First-principles data

When Cl substituting for O (site 1 of 2) in GaAlO3 [R32] (1 in 24) is calculated with SevenNet-l3i5 (machine-learned potential), the substitution energy is 5.11 eV.

When Nb₂TaHfN₄ [P3m1] is calculated with DFT-PBEsol, the density of states within about 0.2 eV of the Fermi energy is 0.191 states/eV per atom.

When In₂AlGa₃N₆ [P31m] is calculated with DFT-PBEsol (remark: without LO-TO splitting), the ω_max(Γ) is 725 cm⁻¹.

We ran DFT-PBE on NiPdGeSi [Pmn2₁] (remark: without LO-TO splitting) and found that its ω_max(Γ) is 329 cm⁻¹.

When rock-salt zirconium monocarbide is calculated with DFT-r2SCAN, the B0 is 231 GPa. In experiments on it, the bulk modulus is 223 GPa (cubic, polycrystal, 293 K).

We ran DFT-PBEsol on Cr on the Mn site in Ni₅CoFeMn [P4/mmm] (1 out of 4) and found that its unit cell dimension a is 3.477 Å, its c-axis length is 7.052 Å, its mean distance between the dopant and its 12 nearest neighbours is 2.460 Å and its relative change in volume per atom is -0.412 %.

We ran DFT-PBE on In substituting for Sb in SrHfSb2Te2 [P4mm] (1 in 8) and found that its substitution energy is 0.28 eV.

When a (10-10)-oriented surface of AlAg [P-3m1] (5.1 Å slab) is calculated with DFT-r2SCAN (remark: doubtful), the density of states within about 0.2 eV of the Fermi energy is 0.378 states/eV per atom.